Calculated properties

1. Nb + Ag system (two neutral atoms in free space), lowest electronic state found, head-on collision, by centre-of-mass energy: scalar-relativistic Hartree-Fock (remark: not checked against measurements) closest-approach distance at 1000 eV 0.690 Å, closest-approach distance at 3000 eV 0.4881 Å
2. Sn + Pb system (two neutral atoms in free space), lowest electronic state found, head-on collision, by centre-of-mass energy: scalar-relativistic LDA (remark: not checked against measurements; lacks spin-orbit coupling, which matters here) closest-approach distance at 1 eV 2.033 Å, closest-approach distance at 3 eV 1.940 Å, closest-approach distance at 10 eV 1.764 Å, closest-approach distance at 30 eV 1.545 Å, closest-approach distance at 100 eV 1.278 Å
3. an isolated pair of neutral Be and Se atoms, lowest electronic state found, head-on collision, by centre-of-mass energy: scalar-relativistic r2SCAN (remark: not checked against measurements) closest-approach distance at 1 eV 1.423 Å, closest-approach distance at 3 eV 1.356 Å, closest-approach distance at 10 eV 1.209 Å, closest-approach distance at 30 eV 0.992 Å, closest-approach distance at 100 eV 0.715 Å, closest-approach distance at 300 eV 0.511 Å
4. S + Mo system (two neutral atoms in free space), lowest electronic state found, head-on collision, by centre-of-mass energy: scalar-relativistic r2SCAN (remark: not checked against measurements) closest-approach distance at 1 eV 1.670 Å, closest-approach distance at 3 eV 1.611 Å, closest-approach distance at 10 eV 1.472 Å, closest-approach distance at 30 eV 1.279 Å, closest-approach distance at 100 eV 1.021 Å, closest-approach distance at 300 eV 0.784 Å
5. Cr + Se system (two neutral atoms in free space), lowest electronic state found, head-on collision, by centre-of-mass energy: scalar-relativistic r2SCAN (remark: not checked against measurements) closest-approach distance at 1 eV 1.719 Å, closest-approach distance at 3 eV 1.647 Å, closest-approach distance at 10 eV 1.491 Å, closest-approach distance at 30 eV 1.282 Å, closest-approach distance at 100 eV 1.020 Å, closest-approach distance at 300 eV 0.787 Å
6. Cd + Xe system (two neutral atoms in free space), lowest electronic state found, head-on collision, by centre-of-mass energy: scalar-relativistic Hartree-Fock (remark: not checked against measurements) closest-approach distance at 1000 eV 0.737 Å, closest-approach distance at 3000 eV 0.530 Å
7. an isolated pair of neutral Ni and W atoms, lowest electronic state found, head-on collision, by centre-of-mass energy: scalar-relativistic LDA (remark: not checked against measurements) closest-approach distance at 300 eV 0.848 Å, closest-approach distance at 1000 eV 0.644 Å, closest-approach distance at 3000 eV 0.4707 Å
8. Na + La system (two neutral atoms in free space), lowest electronic state found, head-on collision, by centre-of-mass energy: scalar-relativistic CCSD(T) (remark: not checked against measurements) closest-approach distance at 10 eV 1.707 Å, closest-approach distance at 30 eV 1.379 Å, closest-approach distance at 100 eV 1.015 Å, closest-approach distance at 300 eV 0.764 Å, closest-approach distance at 1000 eV 0.525 Å, closest-approach distance at 3000 eV 0.3523 Å
9. an isolated pair of neutral Fe and Pt atoms, lowest electronic state found, head-on collision, by centre-of-mass energy: scalar-relativistic Hartree-Fock (remark: not checked against measurements; lacks spin-orbit coupling, which matters here) closest-approach distance at 3 eV 1.855 Å, closest-approach distance at 10 eV 1.620 Å, closest-approach distance at 30 eV 1.370 Å, closest-approach distance at 100 eV 1.087 Å
10. H + K system (two neutral atoms in free space), lowest electronic state found, head-on collision, by centre-of-mass energy: scalar-relativistic PBE0 (remark: not checked against measurements) closest-approach distance at 1000 eV 0.1303 Å, closest-approach distance at 3000 eV 0.0615 Å
11. Br + Nb system (two neutral atoms in free space), lowest electronic state found, head-on collision, by centre-of-mass energy: scalar-relativistic r2SCAN (remark: not checked against measurements) closest-approach distance at 1 eV 1.857 Å, closest-approach distance at 3 eV 1.788 Å, closest-approach distance at 10 eV 1.633 Å, closest-approach distance at 30 eV 1.420 Å, closest-approach distance at 100 eV 1.143 Å, closest-approach distance at 300 eV 0.881 Å
12. Be + C system (two neutral atoms in free space), lowest electronic state found, head-on collision, by centre-of-mass energy: scalar-relativistic PBE0 (remark: not checked against measurements) closest-approach distance at 1000 eV 0.1583 Å, closest-approach distance at 3000 eV 0.0754 Å